| Formula | Space group | Case | Functional | Remark | Result |
|---|---|---|---|---|---|
| ZnAl4GeN6 | Cm | As substituting for N (site 4 of 4), 1 in 18 | HSE06 | - | computed widest gap in the density of states around E_F 3.079 eV; computed gap between the highest occupied and lowest unoccupied levels 3.079 eV |
| HgAuAgO4 | P-1 | - | mBJ | - | computed bandgap energy 1.3 eV |
| BaCdAsF | P4/nmm | (100) surface, 13.1 Å film | HSE06 | - | E_vac − E_CBM 2.3 eV |
| Sc6AlN7 | C2/m | (001) surface, 13.8 Å film | HSEsol | - | ionization potential 4.2 eV |
| Ti2ZrHfN4 | R-3m | W-for-Hf substitution, sublattice concentration 1/4 | PBEsol | - | D(E) averaged from about 0.4 eV below to about 0.4 eV above E_F 0.381 states/eV per atom |
| Y2GeCl2 | R-3m | free-standing 2D crystal, N = 3 layers | r²SCAN+D3(BJ) | - | E_vac − E_CBM 4.1 eV |
| Sr3Al3Si2NbO14 | P321 | - | r2SCAN | - | onset of the high-absorption region (α ≥ 10/μm) 4.568 eV; reflectance at 589 nm 8.481 %; index of refraction at 589 nm 1.822; Im(ñ) at 589 nm 0.000; index of refraction at 193 nm 1.892; Im(ñ) at 193 nm 0.411 |
| GaPdRuHf(1 0 0) | I-4m2 | thickness t = 8.4 Å | r2SCAN | - | work function φ 4.2 eV |
| Hg4BeTe5 | - | (010)-oriented film, around 9 Å in thickness, indices relative to the ordered structure's axes, outermost Te exchanged for S | GAM | - | E_vac − E_CBM 4.6 eV |
| CuAu2(0 0 1) | I4/mmm | thickness t = 21.9 Å | v2-sregTM | - | D(E) averaged from about 0.2 eV below to about 0.2 eV above E_F 0.262 states/eV per atom |
| ZrHf4CN4 | I4mm | - | PBEsol | doubtful | D(E) averaged from about 0.4 eV below to about 0.4 eV above E_F 0.257 states/eV per atom |
| Pd2SrGeP | I4mm | Cd-for-Pd substitution, sublattice concentration 1/10 | PBEsol | - | D(E) averaged from about 0.4 eV below to about 0.4 eV above E_F 0.416 states/eV per atom |